{"formula": "GeSiW (100)", "sg": "I4mm, #107", "case": "9.8 Å film", "xc": "PBE", "workfunction [eV]": 4.82}
{"formula": "O4RuTi (010)", "sg": "Cmmm, #65", "case": "13.3 Å film", "xc": "LDA", "remark": "doubtful", "workfunction [eV]": 6.16}
{"formula": "GeBiSbTe4", "case": "Si substituting for Sb in a sheet, 1 in 4", "xc": "PBE", "remark": "doubtful", "workfunction [eV]": 4.97}
{"formula": "GeNiPtSi (100)", "sg": "P21, #4", "case": "4.9 Å film", "xc": "PBEsol", "workfunction [eV]": 4.76}